First-principles data

r2SCAN+rVV10 run on H-adsorbed Cu(111) (θ = 6.1 H/nm², initially adsorbate-free surface), A = 0.66 nm² per surface cell finished: mean Bader charge on adsorbed H coordinated to 3 Cu at the fcc site = -0.30 e, mean bonded H–Cu interatomic distance for added hydrogen occupying an fcc hollow and attached to 3 Cu = 1.720 Å
PBEsol on r2SCAN geometries run on amorphous WSi2 with one W atom replaced by Si, unweighted average over sites (remark: not checked against measurements; a learned potential made the glass; the glass settled further at some sites; sites were chosen for an easy hop of the host's atom) finished: hopping barrier to a neighbouring vacant W site = 0.95 eV
HSE06 on r2SCAN geometries run on amorphous In-Ga-Zn oxide (In:Ga:Zn = 3:1:2), O atom (bonded to 3 In and 1 Zn; 2.91 Å from the defect) at interstitial H (charge -1; as H on metal; nearest metals Zn at 1.8 Å, In at 1.9 Å, In at 2.8 Å, Zn at 3.1 Å and Ga at 3.3 Å) (remark: such values missed their lab check; a learned potential made the glass; usually not the lowest form at this charge) finished: ¹⁷O quadrupole coupling C_Q (eQV_zz/h) = -3.03 MHz
PBEsol on r2SCAN geometries run on zinc telluride (space group F-43m), Zn-site Hg at the (111) ISF, charge state 0 (remark: not checked against measurements) finished: E_seg at the site nearest the fault plane, negative for binding = -0.012 eV
HSE run on diamond cubic silicon (space group Fd-3m), substitutional N atom paired with a substitutional Pt atom (N(Si)–Pt(Si)), charge 0, spin 1/2, about C1 symmetry, nucleus: Si with 4 Si at 2.35 to 2.37 Å, 5.96 Å from the atom with the most spin (remark: this charge is never the stable one; the isotropic part lacks core polarization) finished: ²⁹Si A-tensor principal component of least magnitude = -20.2 MHz, ²⁹Si A-tensor principal component of second-largest magnitude = -20.7 MHz, largest-magnitude principal value of the ²⁹Si hyperfine tensor = -30.4 MHz
ωB97M-V/SMD//B3LYP-D4 with no outer waters run on [Sc(H2O)7]³⁺ + NH2OH ⇌ [Sc(NH2OH)(H2O)6]³⁺ + H2O in water, ligand, in any protonation state: hydroxylamine (remark: this method missed its lab check; the method's mean absolute error on like measurements is 8.1 log units) finished: binding constant expressed as log10 K at 25 °C = 4.2, ΔrG° at 25 °C = -24.1 kJ/mol
transition-state theory on r2SCAN+rVV10 run on bare W(110), reaction HfCp(NMe2)3 → C11H22HfN3* + H* (by C-H scission; HfCp(NMe2)3 = (cyclopentadienyl)tris(dimethylamido)hafnium) at a full inhibitor layer of 1,3-dimethylimidazol-2-ylidene (bound by IMe → C5H7N2* + ½ H2; 3.4 per nm²), 1.48 nm² cell, gas at 10 Pa (remark: not checked against measurements; an unconfirmed saddle; with estimated vibrations) finished: Arrhenius activation energy for reaction from the adsorbed state (250 °C) = 1.69 eV, log10(A / s⁻¹) for the reaction from the adsorbed state at 250 °C = 8.2, decadic logarithm of the rate coefficient in s⁻¹ for reaction out of the adsorbed state at 250 °C = -8.1, log10 of the reaction probability per impingement at T = 250 °C = -20.3
scalar-relativistic LDA run on an isolated pair of neutral Li and Bi atoms, lowest electronic state found, relative to the separate atoms (remark: not checked against measurements) finished: two-body interaction energy at 0.125 Å separation = 10159.7 eV, two-body interaction energy at 0.15 Å separation = 7206.5 eV, two-body interaction energy at 0.2 Å separation = 4021.4 eV, two-body interaction energy at 0.25 Å separation = 2501.9 eV, two-body interaction energy at 0.3 Å separation = 1662.7 eV, two-body interaction energy at 0.35 Å separation = 1144.9 eV
HSE06 on r2SCAN geometries run on amorphous InGaZnO4, In atom (neighbours O at 2.01, 2.11, 2.20, 2.22 and 2.30 Å; nearest metal Ga at 3.13 Å; 4.67 Å from the defect) at an O vacancy (charge +1; the missing O was bonded to 1 In, 1 Ga and 1 Zn; nearest metals Ga at 1.9 Å, Zn at 2.3 Å, In at 2.5 Å, Zn at 3.2 Å and In at 3.4 Å) (remark: not checked against measurements; a learned potential made the glass; it may ionize in a larger cell; this method's Ga and In couplings were 30 to 70% too small in two measured radicals; the isotropic part lacks core polarization; this form is never the stable one in HSE06) finished: a_iso(¹¹⁵In) = 164 MHz, principal ¹¹⁵In hyperfine coupling constant of least magnitude = 160 MHz, ¹¹⁵In hyperfine coupling tensor principal component (intermediate in magnitude) = 160 MHz, largest-magnitude principal value of the ¹¹⁵In hyperfine tensor = 172 MHz
HSE06//r2SCAN+rVV10 run on hydroxylated monoclinic ZrO2(-111), with 4.5 bridging OH per nm², after replacing 4.5 OH per nm² by Br, 1.33 nm² cell finished: valence band maximum of the slab relative to vacuum = -7.68 eV, conduction band minimum of the slab relative to vacuum = -3.40 eV
CCSD(T)//ωB97X-D3(BJ) run on the gas-phase dissociative ionization e⁻ + RhOCl2 → RhCl2⁺ + O + 2 e⁻ (remark: not checked against measurements; some of this molecule's thresholds have a large triples correction; a ground state's spin is unsure) finished: thermodynamic threshold (T = 0 K) = 13.79 eV
transition-state theory on ωB97M-V//r2SCAN+rVV10 run on a-Si3N4 with 4.3 NH2/nm² and 4.3 NH/nm², reaction Mo(cht)(CO)3 → Mo(cht)(CO)2* + CO (Mo(cht)(CO)3 = tricarbonyl(cycloheptatriene)molybdenum) at a full inhibitor layer of acetylacetone (enol) (bound by Hacac + NH2* → C5H7O2* + NH3; 3.4 per nm²), less one molecule per cell,, 1.16 nm² supercell, gas pressure 10 Pa (remark: not checked against measurements; from a constrained structure, not a true saddle; its edge-sharing tetrahedra may be unusually reactive; one patch of a glass that a learned potential made; the slab has a lower form; with estimated vibrations) finished: decadic logarithm of the rate coefficient in s⁻¹ for reaction out of the adsorbed state at 250 °C = -14.6
ωB97X-D3(BJ) run on gaseous V(NMe2)⁻, quartet, anion of: (dimethylamido)vanadium finished: net Hirshfeld charge on the V atom = -0.57 e, partial charge of the N(CH₃)₂ ligand by Hirshfeld partitioning = -0.43 e, Hirshfeld spin on V = 2.97, Hirshfeld α − β electron population of the N(CH₃)₂ fragment = 0.03
scalar-relativistic PBE0 run on single gas-phase pair of neutral Sc and Co atoms, most stable electronic state found, E = 0 for the dissociated atoms (remark: not checked against measurements) finished: two-body interaction energy at 0.5 Å separation = 1045.5 eV, two-body interaction energy at 0.6 Å separation = 534.8 eV, two-body interaction energy at 0.7 Å separation = 283.6 eV, two-body interaction energy at 0.8 Å separation = 158.2 eV, two-body interaction energy at 0.9 Å separation = 91.58 eV, two-body interaction energy at 1 Å separation = 53.25 eV
ωB97M(2)//PBE0-D3(BJ) run on gas-phase reaction MoOBr → MoBr + O (remark: not checked against measurements) finished: enthalpy change for the reaction at 298 K = 627.8 kJ/mol
ωB97M(2)//PBE0-D3(BJ) run on gas-phase reaction Ta(N(CH3)2)5 → TaH(N(CH3)2)4 + CH3NCH2 (remark: the same calculation in ωB97M-V missed its lab check on main-group barriers; the saddle lies below the separated products) finished: activation enthalpy of an individual reaction step at 298 K = 152.0 kJ/mol